Computed values

1. rearranged form of amorphous Si3N4 with NH2 and NH, then modified (added HCl: 3.4 per nm²), recoil ejection of Cl from the surface, kick along the outward normal to the Cl atom, which has no covalent bonds to the surface and lies 1.36 Å below the highest atom, 1.16 nm² cell at 0 K, one trajectory after a recoil of 5.67 eV: r²SCAN molecular dynamics (remark: a learned potential made the glass) force pulling the Cl back (at 10.3 fs) 0.57 eV/Å, force pulling the Cl back (at 19.3 fs) 0.71 eV/Å, force pulling the Cl back (at 28.3 fs) 0.75 eV/Å, force pulling the Cl back (at 38.8 fs) 0.72 eV/Å, force pulling the Cl back (at 49.3 fs) 0.66 eV/Å, force pulling the Cl back (at 59.8 fs) 0.59 eV/Å
2. bare m-HfO2(-111) surface with HCl added (0.8 per nm²), recoil ejection of Cl from the surface, outermost Cl atom with 3 Cl-Hf bonds to the surface, 6.194 eV recoil along the outward surface normal, 1.31 nm² cell, 0 K, single trajectory: r²SCAN molecular dynamics force pulling the Cl back (at 8.8 fs) 1.68 eV/Å, force pulling the Cl back (at 19.3 fs) 1.63 eV/Å, force pulling the Cl back (at 29.8 fs) 1.27 eV/Å, force pulling the Cl back (at 40.3 fs) 0.97 eV/Å, force pulling the Cl back (at 52.3 fs) 0.75 eV/Å